First-principles data

- orthorhombic Ac1 F1 Te2 [Amm2]: r²SCAN+rVV10 E_form -2.30 eV/atom
- orthorhombic Cu1 Li1 Pt1 [Cmmm]: PBE E_form -0.34 eV/atom
- Cs3Zr4Se8 [R3m]: r²SCAN+rVV10 E_form -1.60 eV/atom
- ThPa3Co4Sn4 [R3m]: r²SCAN E_form -0.40 eV/atom
- ThRhGa [P-62m]: r²SCAN+rVV10 E_form -0.95 eV/atom
- Tl2In2Te3 [R-3m], no spin: r²SCAN+rVV10 E_form -0.36 eV/atom
- orthorhombic Cl1 Cr1 Se1 [Pmmn]: r²SCAN+rVV10 E_form -1.16 eV/atom
- monoclinic As1 In2 Li6 P3 [C2], spin-restricted: r²SCAN E_form -0.72 eV/atom
- tetragonal F5 Li1 Te1 [I4]: r²SCAN E_form -2.50 eV/atom
- hexagonal Cs1 Cu1 Te1 [P6₃/mmc]: r²SCAN+rVV10 E_form -0.69 eV/atom
- monoclinic Ti₂O₃F₂·4H₂O [C2/m]: r²SCAN+rVV10 E_form -1.93 eV/atom
- MoGeSi [P4/nmm]: r²SCAN E_form -0.27 eV/atom
- rhombohedral Bi1 Cl6 Na1 Rb2 [R3̄]: r²SCAN+rVV10 E_form -1.88 eV/atom
- rhombohedral Ca1 F6 Tl4 [R3̄]: r²SCAN E_form -2.48 eV/atom
- rhombohedral As1 I2 Pd2 [R3m]: r²SCAN+rVV10 E_form -0.27 eV/atom
- trigonal Hf2 N3 Sr1 [P3̄m1]: PBEsol E_form -1.66 eV/atom
- triclinic As1 O2 S4 Sb3 [P1̄]: r²SCAN+D4 E_form -0.65 eV/atom
- Pb3O2(OH)Cl [Pmc21]: r²SCAN+rVV10 E_form -1.31 eV/atom
- orthorhombic Br1 H2 O2 Sb1 [Fmm2]: optB86b-vdW E_form -0.88 eV/atom
- orthorhombic B1 N1 Sc3 [Imm2]: r²SCAN E_form -0.92 eV/atom
- ZrVSb [P-3m1]: r²SCAN E_form -0.43 eV/atom
- Pb2HoBiO6 [R3]: r²SCAN E_form -1.81 eV/atom
- cubic Sr1 Tl1 [Pm3̄m]: r²SCAN E_form -0.52 eV/atom
- orthorhombic O4 Pt1 U1 [Immm]: r²SCAN+D4 E_form -2.27 eV/atom